| Compound | Symmetry | Method | Result | experiment |
|---|---|---|---|---|
| VFe₂Rh | #139 | MACE-MPA-0 (machine-learned potential) | isotropic shear modulus μ (Hill approximation) 62.28 GPa; aggregate Young's modulus Y (VRH) 166.4 GPa; C11 217.4 GPa; C12 176.5 GPa; C13 132.3 GPa; C33 215.6 GPa | - |
| Y₅SbBi₄ | #71 | SevenNet-l3i5 (machine-learned potential) | isotropic shear modulus μ (Hill approximation) 24.18 GPa; aggregate Young's modulus Y (VRH) 63.31 GPa; ν (Hill average) 0.309; vL (polycrystal) 3.444 km s⁻¹; polycrystalline transverse sound velocity 1.810 km s⁻¹; elastic Debye temperature θD 190.7 K | - |
| TaTiGe₂ | #10 | PET-OMat-S (machine-learned potential) | isotropic shear modulus μ (Hill approximation) 50.53 GPa; aggregate Young's modulus Y (VRH) 134.8 GPa; ν (Hill average) 0.334; vL (polycrystal) 4.667 km s⁻¹; polycrystalline transverse sound velocity 2.328 km s⁻¹; elastic Debye temperature θD 304.5 K | - |
| CsInS₂ | #140 | PET-OMAD-S (machine-learned potential) | isotropic shear modulus μ (Hill approximation) 12.69 GPa; aggregate Young's modulus Y (VRH) 31.97 GPa; C11 39.94 GPa; C12 7.49 GPa; C13 5.59 GPa; C33 95.63 GPa | - |
| GaP | - | DFT-r2SCAN | isotropic shear modulus μ (Hill approximation) 58.26 GPa; aggregate Young's modulus Y (VRH) 143.3 GPa; C11 141.9 GPa; C12 61.83 GPa; C44 74.88 GPa | shear modulus = 56.5 GPa, Young's modulus = 142 GPa, C11 = 141.2 GPa (single crystal, 300 K), C12 = 62.53 GPa (single crystal, 300 K), C44 = 70.33 GPa (single crystal, 300 K) |
| WMoPt₂ | #123 | PET-OMAD-S (machine-learned potential) | isotropic shear modulus μ (Hill approximation) 153.5 GPa; aggregate Young's modulus Y (VRH) 392.4 GPa; C11 574.3 GPa; C12 131.3 GPa; C13 190.7 GPa; C33 476.9 GPa | - |
| Cd₃GeN | #221 | PET-MAD-S 1.6 (machine-learned potential) | isotropic shear modulus μ (Hill approximation) 15.60 GPa; aggregate Young's modulus Y (VRH) 44.03 GPa; C11 102.7 GPa; C12 73.17 GPa; C44 16.17 GPa; ν (Hill average) 0.412 | - |
| CdHg3Zn4Te8 | P3m1 | DFT-PBEsol | isotropic shear modulus μ (Hill approximation) 17.43 GPa; aggregate Young's modulus Y (VRH) 46.29 GPa; C11 67.84 GPa; C12 34.86 GPa; C13 29.20 GPa; C33 81.54 GPa | - |
| Cu₂TlAlS₄ | #82 | SevenNet-l3i5 (machine-learned potential) | isotropic shear modulus μ (Hill approximation) 22.18 GPa; aggregate Young's modulus Y (VRH) 60.07 GPa; C11 87.20 GPa; C12 57.46 GPa; C13 59.98 GPa; C33 89.42 GPa | - |
| Sr₆SnGeO₂ | #225 | DFT (LDA) | isotropic shear modulus μ (Hill approximation) 42.77 GPa; aggregate Young's modulus Y (VRH) 102.0 GPa; largest normal-mode wavenumber at the simulation cell's Brillouin-zone center 357.1 cm⁻¹; ν (Hill average) 0.193; vL (polycrystal) 4.726 km s⁻¹; polycrystalline transverse sound velocity 2.916 km s⁻¹ | - |
| Pb₃Si₅ | #121 | DFT-HSE06 | isotropic shear modulus μ (Hill approximation) 40.48 GPa; aggregate Young's modulus Y (VRH) 98.99 GPa; C11 98.35 GPa; C12 39.49 GPa; C13 40.48 GPa; C33 97.85 GPa | - |
| TiSiP₂ | #6 | PET-OMAD-S (machine-learned potential) | isotropic shear modulus μ (Hill approximation) 71.93 GPa; aggregate Young's modulus Y (VRH) 181.3 GPa; ν (Hill average) 0.260; vL (polycrystal) 7.507 km s⁻¹; polycrystalline transverse sound velocity 4.275 km s⁻¹; elastic Debye temperature θD 579.6 K | - |
| Ti3W5 | Im-3m | PET-MAD-S 1.6 (machine-learned potential) | isotropic shear modulus μ (Hill approximation) 60.41 GPa; aggregate Young's modulus Y (VRH) 165.2 GPa; C11 273.9 GPa; C12 174.4 GPa; C44 68.79 GPa; ν (Hill average) 0.367 | - |
| Ti₂PtNiAl₂ | #187 | SevenNet-l3i5 (machine-learned potential) | isotropic shear modulus μ (Hill approximation) 36.95 GPa; aggregate Young's modulus Y (VRH) 102.9 GPa; C11 222.4 GPa; C12 159.5 GPa; C13 113.4 GPa; C33 217.1 GPa | - |
| InGa2Al3As4Sb2 | Cm | PET-OMat-S (machine-learned potential) | isotropic shear modulus μ (Hill approximation) 30.78 GPa; aggregate Young's modulus Y (VRH) 77.55 GPa; largest normal-mode wavenumber at the simulation cell's Brillouin-zone center 339.8 cm⁻¹; ΔH_mix relative to In₃Al₃As₄Sb₂ (Cm) and Ga₃Al₃As₄Sb₂ (Cm) 0.703 meV per atom; ν (Hill average) 0.260; empirical-model Hv 4.648 GPa | - |
| MgPb₃Sn₂S₆ | #156 | DFT-PBEsol | isotropic shear modulus μ (Hill approximation) 32.50 GPa; aggregate Young's modulus Y (VRH) 83.15 GPa; C11 99.43 GPa; C12 38.44 GPa; C13 48.56 GPa; C33 95.17 GPa | - |
| Pt₂Zn₅Au | #139 | PET-OMAD-S (machine-learned potential) | isotropic shear modulus μ (Hill approximation) 41.57 GPa; aggregate Young's modulus Y (VRH) 113.0 GPa; largest normal-mode wavenumber at the simulation cell's Brillouin-zone center 196.6 cm⁻¹; ΔH_mix relative to PtAu₃ (P4/mmm) and PtZn₃ (P4/mmm) -145.3 meV per atom; ν (Hill average) 0.359; vL (polycrystal) 3.784 km s⁻¹ | - |
| AuCuIn2Te4 | I-42m | PET-OMAD-S+D3(BJ) (machine-learned potential) | isotropic shear modulus μ (Hill approximation) 13.62 GPa; aggregate Young's modulus Y (VRH) 37.77 GPa; C11 65.75 GPa; C12 51.79 GPa; C13 48.90 GPa; C33 66.92 GPa | - |
| AuRhS₂ | #166 | SevenNet-l3i5 (machine-learned potential) | isotropic shear modulus μ (Hill approximation) 20.49 GPa; aggregate Young's modulus Y (VRH) 57.73 GPa; C11 116.5 GPa; C12 74.27 GPa; C13 97.04 GPa; C33 271.0 GPa | - |
| AlIn₃AsSb₃ | #25 | PET-OMAD-S (machine-learned potential) | isotropic shear modulus μ (Hill approximation) 21.08 GPa; aggregate Young's modulus Y (VRH) 54.73 GPa; ν (Hill average) 0.298; empirical-model Hv 3.183 GPa; vL (polycrystal) 3.691 km s⁻¹; polycrystalline transverse sound velocity 1.979 km s⁻¹ | - |
| BaSe₂O₆ | #146 | SevenNet-0+D3(BJ) (machine-learned potential) | isotropic shear modulus μ (Hill approximation) 3.16 GPa; aggregate Young's modulus Y (VRH) 8.48 GPa; C11 17.23 GPa; C12 9.23 GPa; C13 1.27 GPa; C33 22.70 GPa | - |
| Co₄S₃OCl₄ | #156 | r2SCAN+rVV10 | isotropic shear modulus μ (Hill approximation) 24.69 GPa; aggregate Young's modulus Y (VRH) 62.34 GPa; C11 178.7 GPa; C12 43.22 GPa; C13 13.89 GPa | - |
| Ba2SrMg2P4 | C2/m | PET-OMAD-S (machine-learned potential) | isotropic shear modulus μ (Hill approximation) 27.55 GPa; aggregate Young's modulus Y (VRH) 68.53 GPa; ν (Hill average) 0.244; vL (polycrystal) 4.597 km s⁻¹; polycrystalline transverse sound velocity 2.675 km s⁻¹; elastic Debye temperature θD 299.7 K | - |
| CdBe₄SSe₄ | #119 | PET-OMat-S (machine-learned potential) | isotropic shear modulus μ (Hill approximation) 39.85 GPa; aggregate Young's modulus Y (VRH) 100.2 GPa; C11 128.7 GPa; C12 25.10 GPa; C13 49.35 GPa; C33 116.4 GPa | - |
| ScCu2NiB | P4/mmm | SevenNet-0 (machine-learned potential) | isotropic shear modulus μ (Hill approximation) 44.05 GPa; aggregate Young's modulus Y (VRH) 121.4 GPa; C11 306.0 GPa; C12 83.40 GPa; C13 87.50 GPa; C33 376.0 GPa | - |
| AlGaN₂ | #26 | DFT-r2SCAN | isotropic shear modulus μ (Hill approximation) 121.3 GPa; aggregate Young's modulus Y (VRH) 303.9 GPa; ν (Hill average) 0.252; empirical-model Hv 18.32 GPa; vL (polycrystal) 8.784 km s⁻¹ | - |
| Cs3Li3P2 | R-3m | DFT (LDA) | isotropic shear modulus μ (Hill approximation) 6.37 GPa; aggregate Young's modulus Y (VRH) 17.25 GPa; C11 31.81 GPa; C12 12.21 GPa; C13 14.78 GPa | - |
| BeCuGe₂As₄ | #121 | PET-OMat-S (machine-learned potential) | isotropic shear modulus μ (Hill approximation) 28.18 GPa; aggregate Young's modulus Y (VRH) 74.00 GPa; C11 93.60 GPa; C12 54.25 GPa; C13 53.76 GPa; C33 83.77 GPa | - |
| AuAlS₂ | #166 | MACE-MPA-0 (machine-learned potential) | isotropic shear modulus μ (Hill approximation) 30.99 GPa; aggregate Young's modulus Y (VRH) 82.55 GPa; C11 105.8 GPa; C12 44.24 GPa; C13 54.17 GPa; C33 295.7 GPa | - |
| NbNi₂ | #71 | PET-OMat-S (machine-learned potential) | isotropic shear modulus μ (Hill approximation) 59.06 GPa; aggregate Young's modulus Y (VRH) 160.2 GPa; ν (Hill average) 0.357; vL (polycrystal) 5.474 km s⁻¹; polycrystalline transverse sound velocity 2.584 km s⁻¹; elastic Debye temperature θD 366.7 K | - |
| Pt₄Ag₃ | #139 | PET-OMat-S (machine-learned potential) | isotropic shear modulus μ (Hill approximation) 50.34 GPa; aggregate Young's modulus Y (VRH) 136.5 GPa; C11 269.8 GPa; C12 88.54 GPa; C13 129.2 GPa; C33 195.2 GPa | - |
| MgZrRhAl | F-43m | DFT-PBEsol | isotropic shear modulus μ (Hill approximation) 57.92 GPa; aggregate Young's modulus Y (VRH) 151.8 GPa; C11 172.6 GPa; C12 113.8 GPa; C44 90.96 GPa | - |